Simulation summary

crystal	case	method	remark	oxygen-17 quadrupolar coupling C_Q [MHz]
amorphous InGaZnO4 of low density (5.53 g/cm³)	O atom (bonded to 3 In and 1 Ga at 1.86 to 2.29 Å), defect-free, quenched sample 1	LAK on r²SCAN geometries	such values missed their lab check; a learned potential made the glass	-2.38